{"formula": "BaSnSb", "sg": "P4/nmm", "xc": "r²SCAN+rVV10", "5p orbital population per Ba atom (occupied states)": 6.0, "mean energy of the filled barium 5p states measured from the Fermi level [eV]": -13.40, "5s orbital population per Sn atom (occupied states)": 1.7, "mean energy of the filled tin 5s states measured from the Fermi level [eV]": -6.92, "5p orbital population per Sn atom (occupied states)": 2.6, "mean energy of the filled tin 5p states measured from the Fermi level [eV]": -2.26}
{"formula": "LaRh2B", "sg": "P6222", "xc": "r²SCAN", "2p orbital population per B atom (occupied states)": 2.3, "mean energy of the filled boron 2p states measured from the Fermi level [eV]": -3.42}
{"formula": "potassium copper nickel bromide (K3Cu2NiBr9)", "sg": "C2/m, No. 12", "xc": "r²SCAN+U+rVV10", "4p orbital population per Br atom (occupied states)": 5.6, "occupied Br 4p band center relative to the valence band maximum [eV]": -1.85}
{"formula": "Sc6P2TeSe3", "sg": "C2/m, No. 12", "xc": "r²SCAN", "5p orbital population per Te atom (occupied states)": 4.6, "mean energy of the filled tellurium 5p states measured from the Fermi level [eV]": -4.40, "4p orbital population per Se atom (occupied states)": 4.8, "mean energy of the filled selenium 4p states measured from the Fermi level [eV]": -4.78}
{"formula": "intermetallic TiCo6Sn6", "sg": "P6/mmm, No. 191", "xc": "r²SCAN", "3d orbital population per Ti atom (occupied states)": 3.0, "mean energy of the filled titanium 3d states measured from the Fermi level [eV]": -1.67, "3d orbital population per Co atom (occupied states)": 7.9, "mean energy of the filled cobalt 3d states measured from the Fermi level [eV]": -2.22, "5s orbital population per Sn atom (occupied states)": 1.4, "mean energy of the filled tin 5s states measured from the Fermi level [eV]": -8.20}
{"formula": "Ru2NbSn", "sg": "I4/mmm", "xc": "r²SCAN", "4d orbital population per Ru atom (occupied states)": 7.5, "mean energy of the filled ruthenium 4d states measured from the Fermi level [eV]": -3.13, "4d orbital population per Nb atom (occupied states)": 4.0, "mean energy of the filled niobium 4d states measured from the Fermi level [eV]": -3.71, "5s orbital population per Sn atom (occupied states)": 1.2, "mean energy of the filled tin 5s states measured from the Fermi level [eV]": -9.43}
{"formula": "intermetallic Y12Cu5Sn", "sg": "Immm, No. 71", "xc": "r²SCAN", "4d orbital population per Y atom (occupied states)": 2.1, "mean energy of the filled yttrium 4d states measured from the Fermi level [eV]": -1.44, "3d orbital population per Cu atom (occupied states)": 9.7, "mean energy of the filled copper 3d states measured from the Fermi level [eV]": -3.43, "5s orbital population per Sn atom (occupied states)": 1.4, "mean energy of the filled tin 5s states measured from the Fermi level [eV]": -7.65}
{"formula": "BaGa2(P2O7)2", "sg": "P-1", "xc": "r²SCAN", "3p orbital population per P atom (occupied states)": 1.1, "occupied P 3p band center relative to the valence band maximum [eV]": -5.21, "2p orbital population per O atom (occupied states)": 5.0, "occupied O 2p band center relative to the valence band maximum [eV]": -2.71}
{"formula": "CoPt9Al2", "sg": "P4/mmm", "xc": "r²SCAN", "3d orbital population per Co atom (occupied states)": 7.5, "mean energy of the filled cobalt 3d states measured from the Fermi level [eV]": -3.06, "5d orbital population per Pt atom (occupied states)": 9.0, "mean energy of the filled platinum 5d states measured from the Fermi level [eV]": -3.65, "3p orbital population per Al atom (occupied states)": 2.1, "mean energy of the filled aluminum 3p states measured from the Fermi level [eV]": -5.11}
{"formula": "YRhTeO6", "sg": "P-31c", "xc": "r²SCAN", "5p orbital population per Te atom (occupied states)": 1.2, "occupied Te 5p band center relative to the valence band maximum [eV]": -6.72, "2p orbital population per O atom (occupied states)": 4.9, "occupied O 2p band center relative to the valence band maximum [eV]": -3.88}
{"formula": "CuMn4GaSe8", "sg": "F-43m", "xc": "r²SCAN", "4p orbital population per Ga atom (occupied states)": 1.7, "4p orbital population per Se atom (occupied states)": 4.7, "mean energy of the filled selenium 4p states measured from the Fermi level [eV]": -3.35}
{"formula": "intermetallic Ba2Ca3Ag2", "sg": "C2/m, No. 12", "xc": "r²SCAN", "5p orbital population per Ba atom (occupied states)": 6.0, "mean energy of the filled barium 5p states measured from the Fermi level [eV]": -14.44, "4d orbital population per Ag atom (occupied states)": 9.9, "mean energy of the filled silver 4d states measured from the Fermi level [eV]": -4.97}
{"formula": "K2RuO3", "sg": "P63/m", "xc": "r²SCAN", "3p orbital population per K atom (occupied states)": 6.0, "occupied K 3p band center relative to the valence band maximum [eV]": -13.04, "4d orbital population per Ru atom (occupied states)": 5.9, "occupied Ru 4d band center relative to the valence band maximum [eV]": -3.36, "2p orbital population per O atom (occupied states)": 4.9, "occupied O 2p band center relative to the valence band maximum [eV]": -3.49}
{"formula": "cesium rubidium iron bromide (CsRbFeBr4)", "sg": "P-1, No. 2", "xc": "r²SCAN+U+rVV10", "4p orbital population per Br atom (occupied states)": 5.7, "occupied Br 4p band center relative to the valence band maximum [eV]": -1.94}
{"formula": "Na3CdSbSe4", "sg": "P21/c, No. 14", "xc": "r²SCAN+rVV10", "4d orbital population per Cd atom (occupied states)": 10, "occupied Cd 4d band center relative to the valence band maximum [eV]": -7.77, "5s orbital population per Sb atom (occupied states)": 1.8, "occupied Sb 5s band center relative to the valence band maximum [eV]": -8.44, "5p orbital population per Sb atom (occupied states)": 2.6, "4p orbital population per Se atom (occupied states)": 5.0}
{"formula": "Ba2AlTiTe5", "sg": "Cmc21", "xc": "r²SCAN+rVV10", "5p orbital population per Ba atom (occupied states)": 6.0, "occupied Ba 5p band center relative to the valence band maximum [eV]": -13.49, "3p orbital population per Al atom (occupied states)": 1.9, "3d orbital population per Ti atom (occupied states)": 2.7, "occupied Ti 3d band center relative to the valence band maximum [eV]": -1.56, "5s orbital population per Te atom (occupied states)": 1.8}
{"formula": "V5WMo2", "sg": "Pbam", "xc": "r²SCAN", "3d orbital population per V atom (occupied states)": 3.9, "mean energy of the filled vanadium 3d states measured from the Fermi level [eV]": -1.64, "5d orbital population per W atom (occupied states)": 5.1, "mean energy of the filled tungsten 5d states measured from the Fermi level [eV]": -2.31, "4d orbital population per Mo atom (occupied states)": 5.4, "mean energy of the filled molybdenum 4d states measured from the Fermi level [eV]": -2.27}
{"formula": "intermetallic FeAgSn4", "sg": "I4/mcm, No. 140", "xc": "r²SCAN", "5p orbital population per Sn atom (occupied states)": 2.6, "mean energy of the filled tin 5p states measured from the Fermi level [eV]": -3.47}
{"formula": "intermetallic NbNi5Ga4", "sg": "P4/mmm, No. 123", "xc": "r²SCAN", "4d orbital population per Nb atom (occupied states)": 4.3, "mean energy of the filled niobium 4d states measured from the Fermi level [eV]": -2.45, "3d orbital population per Ni atom (occupied states)": 8.9, "mean energy of the filled nickel 3d states measured from the Fermi level [eV]": -2.24, "4s orbital population per Ga atom (occupied states)": 1.1, "mean energy of the filled gallium 4s states measured from the Fermi level [eV]": -7.87}
{"formula": "intermetallic Fe2TiIn", "sg": "P4/mmm, No. 123", "xc": "r²SCAN", "5p orbital population per In atom (occupied states)": 2.8, "mean energy of the filled indium 5p states measured from the Fermi level [eV]": -3.28}
{"formula": "intermetallic Y3Cu3Ga8", "sg": "C2/m, No. 12", "xc": "r²SCAN", "4p orbital population per Ga atom (occupied states)": 2.3, "mean energy of the filled gallium 4p states measured from the Fermi level [eV]": -3.48}
{"formula": "lanthanum yttrium zirconium oxide (La2YZrO)", "sg": "P4/mmm, No. 123", "xc": "r²SCAN+rVV10", "5d orbital population per La atom (occupied states)": 2.3, "mean energy of the filled lanthanum 5d states measured from the Fermi level [eV]": -1.30, "4f orbital population per La atom (occupied states)": 0.1, "mean energy of the filled lanthanum 4f states measured from the Fermi level [eV]": -1.50, "4d orbital population per Y atom (occupied states)": 1.7, "mean energy of the filled yttrium 4d states measured from the Fermi level [eV]": -1.72}
{"formula": "NaCaY(SO4)3", "sg": "R3c", "xc": "r²SCAN", "4d orbital population per Y atom (occupied states)": 1.1, "occupied Y 4d band center relative to the valence band maximum [eV]": -4.14, "3p orbital population per S atom (occupied states)": 1.2, "occupied S 3p band center relative to the valence band maximum [eV]": -6.06, "2p orbital population per O atom (occupied states)": 4.9, "occupied O 2p band center relative to the valence band maximum [eV]": -2.72}
{"formula": "C5H9NO5Rh", "sg": "P-1, No. 2", "xc": "r²SCAN+rVV10", "2p orbital population per C atom (occupied states)": 2.5, "occupied C 2p band center relative to the valence band maximum [eV]": -6.87, "2p orbital population per O atom (occupied states)": 4.7, "occupied O 2p band center relative to the valence band maximum [eV]": -5.45}